Task: estimate the hybrid DFT (HSE06) result for a (110)-oriented surface of ordered PbS0.5Se0.5 (space group No. 141) (slab thickness = 8.5 Å).
Answer: electron affinity 3.2 eV

Task: estimate the DFT (r2SCAN) result for the (11-20) surface of MgLa2SnO6 (space group R-3) (11.4 Å film).
Answer: electron affinity 3.0 eV

Task: estimate the hybrid DFT (HSE06) result for the (311) surface of Li2O (space group Fm-3m) (9.7 Å film).
Answer: electron affinity 1.2 eV

Task: estimate the HSEsol result for a (100)-oriented surface of MgO5TiZr (space group No. 12) (slab thickness = 10.0 Å).
Answer: electron affinity 3.9 eV

Q: What does DFT (r2SCAN) give for a (110)-oriented surface of MgS2 (space group No. 205) (slab thickness = 8.6 Å)?
A: The electron affinity is 3.3 eV.

Q: What does DFT-PBEsol give for the (010) surface of MgMnBi2S4Cl2 (space group C2/m) (3.8 Å film) (remark: not the ground state)?
A: The electron affinity is 4.3 eV.

Task: estimate the HISS result for a sheet of WMoSSe3 (space group P21/m) (1 layer) (remark: doubtful).
Answer: electron affinity 3.9 eV

Q: What does GAM give for an ultrathin sheet of HfSe6Sn2?
A: The electron affinity is 5.6 eV.

Task: estimate the SG4 result for an ultrathin sheet of Sb2SeTe2 (space group No. 10) (layer count 2).
Answer: electron affinity 4.5 eV

Q: What does DFT (LDA) give for a (100)-oriented surface of AgBiF4 (space group No. 109) (slab thickness = 11.5 Å)?
A: The electron affinity is 4.1 eV.

Q: What does DFT (r2SCAN) give for a (100)-oriented surface of Cd2InNaS4 (space group No. 121) (slab thickness = 6.0 Å)?
A: The electron affinity is 3.9 eV.

Task: estimate the HSEsol result for a (110)-oriented surface of Cl4F2Rb2V (space group No. 12) (slab thickness = 5.6 Å).
Answer: electron affinity 4.5 eV

Task: estimate the DFT-PBEsol result for a (110)-oriented surface of As2BaGe (space group No. 122) (slab thickness = 15.8 Å).
Answer: electron affinity 3.3 eV

Task: estimate the DFT (LDA) result for the (100) surface of MgCdSSe (space group Pmn21) (6.2 Å film).
Answer: electron affinity 3.9 eV

Task: estimate the DFT-PBEsol result for a (11-20)-oriented surface of N2TeZr2 (space group No. 194) (slab thickness = 7.3 Å).
Answer: electron affinity 4.4 eV

Q: What does sX-LDA give for an ultrathin sheet of ordered Hf0.5Zr0.5SSe (space group No. 8) (layer count 3) (remark: doubtful)?
A: The electron affinity is 5.4 eV.

Task: estimate the rev-vdW-DF2 result for an ultrathin sheet of AsGaSiTe (space group No. 156) (layer count 3) (remark: doubtful).
Answer: electron affinity 4.8 eV

Task: estimate the hybrid DFT (HSE06) result for a (010)-oriented surface of ordered K0.5Na0.5C (space group No. 62) (slab thickness = 5.4 Å).
Answer: electron affinity 0.8 eV

Q: What does HSE03+SOC give for a (101)-oriented surface of BaSe2Zn (space group No. 84) (slab thickness = 4.3 Å)?
A: The electron affinity is 2.7 eV.

Task: estimate the TASK result for a thin (001)-oriented layer of HfIn2O5 (thickness ≈ 11 Å, indices referred to the ordered cell, Ga substituted for the outermost In).
Answer: electron affinity 3.1 eV

Task: estimate the DFT-PBEsol result for a (010)-oriented surface of RbS2Sb (space group No. 2) (slab thickness = 9.2 Å).
Answer: electron affinity 3.2 eV

Q: What does hybrid DFT (HSE06) give for a (11-20)-oriented surface of ordered Sn0.25Ge0.75Se0.75Te0.25 (space group No. 160) (slab thickness = 8.1 Å)?
A: The electron affinity is 3.9 eV.

Task: estimate the hybrid DFT (HSE06) result for a (110)-oriented surface of Ag3F8Zn2 (space group No. 12) (slab thickness = 11.1 Å).
Answer: electron affinity 8.0 eV

Q: What does r2SCAN+D3(BJ) give for a sheet of W2S3Te (space group C2/m) (4 layers)?
A: The electron affinity is 3.5 eV.